First-principles data

TlLaSn2Cl8 in P-1, no. 2 | r2SCAN+rVV10 | formation energy relative to the convex hull 90 meV/atom | E_coh 3.69 eV per atom | density ρ 3.83 g/cm^3 | formation enthalpy with spin-orbit coupling -1.673 eV per atom
Rb3CeNb2O8 in P-3m1, no. 164 | r2SCAN+U | formation energy relative to the convex hull 1 meV/atom | density ρ 4.29 g/cm^3